am-InGaZnO4, H atom (neighbours Zn at 1.85 Å (which has 4 O); nearest O at 2.37 and 2.59 Å) with the most spin in its sphere at interstitial H (charge 0; as H on metal; nearest metals Zn at 1.9 Å, In at 2.7 Å, Ga at 2.9 Å, Ga at 3.2 Å and In at 3.2 Å) by HSE06 on r2SCAN geometries (remark: a learned potential made the glass; the structure isn't a minimum in HSE06; this form is never the stable one in HSE06) => A_iso(¹H) 1153 MHz, ¹H hyperfine interaction along the principal axis of weakest coupling 1148 MHz, middle eigenvalue of the ¹H hyperfine matrix (ordered by magnitude) 1155 MHz, ¹H HFCC (largest-magnitude principal component) 1156 MHz